Q: What does r²SCAN + SOC give for PbHfV2O8 (P-3m1)?
A: The valence spin splitting is 0.00 meV, the valence spin splitting coefficient α is 0.00 eV Å, the conduction spin splitting is 0.00 meV and the conduction spin splitting coefficient α is 0.00 eV Å.

Task: estimate the r²SCAN + SOC result for TlIn₂GaF₆ (R3̄).
Answer: valence spin splitting 0.00 meV, valence spin splitting coefficient α 0.00 eV Å, conduction spin splitting 0.00 meV and conduction spin splitting coefficient α 0.00 eV Å